Within DFT (r2SCAN), Sr<sub>3</sub>ScIn<sub>12</sub> in #123 is found to have a 3d-projected electron count per Sc site in the occupied bands of 1.9, an occupied Sc 3d band center relative to the Fermi level of -1.59 eV, a 5s-projected electron count per In site in the occupied bands of 1.3, an occupied In 5s band center relative to the Fermi level of -5.04 eV, a 5p-projected electron count per In site in the occupied bands of 2.1 and an occupied In 5p band center relative to the Fermi level of -2.58 eV.